First-principles data

Ba5AuP (P2_1/m)
functional: r2SCAN+rVV10
DOS at E_F: 0.41 per eV per atom

Rh2SnP (P21/c)
functional: DFT (r2SCAN)
DOS at E_F: 0.18 per eV per atom

Ti2NiIr (Fmmm)
functional: DFT (r2SCAN)
DOS at E_F: 0.93 per eV per atom

AgGa2 (I4/mcm)
functional: DFT (r2SCAN)
DOS at E_F: 0.36 per eV per atom

TiTa5Mn6 (Cmmm)
functional: DFT (r2SCAN)
DOS at E_F: 0.40 per eV per atom

TiCo4Ir (F-43m)
functional: DFT (r2SCAN)
DOS at E_F: 0.69 per eV per atom

Cs3In2PuBr9 (C2/m)
functional: r2SCAN+U
DOS at E_F: 0.19 per eV per atom

NbV2W3Mo6 (Cmmm)
functional: DFT (r2SCAN)
DOS at E_F: 0.42 per eV per atom

BaSr5Au3 (P2/m)
functional: DFT (r2SCAN)
DOS at E_F: 0.57 per eV per atom

Sn3Bi2 (Immm)
functional: r2SCAN+rVV10
DOS at E_F: 0.49 per eV per atom

Zr3AuZn2 (P4/mmm)
functional: DFT (r2SCAN)
DOS at E_F: 0.72 per eV per atom

SrRhIrB2 (I-4m2)
functional: DFT (r2SCAN)
DOS at E_F: 0.098 per eV per atom